Computed values

Formula, Symmetry, System, Method, Remark, Bulk modulus [GPa]
Ag2NiGeSe4, Pmn21, -, SevenNet-0 (machine-learned potential), -, 47
SnHfSSe3, Pm, -, rVV10, -, 29
SnBrI, Pnma, -, r2SCAN+rVV10, -, 15
Ba2RuCdN, P4/mmm, on the lattice of Ba2RuZnN, SevenNet-0 (machine-learned potential), -, 52
CaPbCu4O6 (calcium lead copper oxide), P21/m, -, DFT (PBEsol), "doubtful: the k-mesh, or the interpolation on it, may be too coarse", 68
Zr2TaVGe2 (zirconium tantalum vanadium germanide), Immm, -, r2SCAN meta-GGA, -, 158
Cr-Co-Cu compound CrCo5Cu2, I4/mmm, -, r2SCAN meta-GGA, doubtful, 176
Ga7As6Sb, R3m, -, PET-OMat-S (machine-learned potential), -, 56
LiSmS2 (lithium samarium sulfide), Fd-3m, -, MACE-MPA-0 (machine-learned potential), -, 42
KSbCl4, C2/m, -, SevenNet-0+D3(BJ) (machine-learned potential), -, 17
Ta-Cu compound TaCu, Cmcm, -, HSE06 hybrid DFT, -, 171
C4H15B11Br6Ge, P-1, -, rVV10, -, 12